amorphous SiO2 with 4.1 OH per nm², carrying the product of Ru(chd)(CO)3 → Ru(chd)(CO)2* + CO, H2 adsorbed, 1.45 nm² supercell, gas pressure 10 Pa
functional: transition-state theory on r²SCAN+rVV10
remark: not checked against measurements; one patch of a glass that a learned potential made; the precursor's own reaction is doubtful; the slab has a lower form
log10(θ) at adsorption-desorption equilibrium for the intact molecule, 250 °C, reactions ignored: -7.6

amorphous Si3N4 with 4.3 NH2 and 4.3 NH per nm², (1-ethyl-1,4-cyclohexadiene)(ethylbenzene)ruthenium adsorbed on a full inhibitor layer of butanal (bound by butanal → C4H8O*; 0.9 per nm²), 1.16 nm² cell, gas at 10 Pa
functional: transition-state theory on rev-vdW-DF2//r²SCAN+rVV10
remark: not checked against measurements; one patch of a glass that a learned potential made; the slab has a lower form; with estimated vibrations
log10(θ) at adsorption-desorption equilibrium for the intact molecule, 250 °C, reactions ignored: -7.0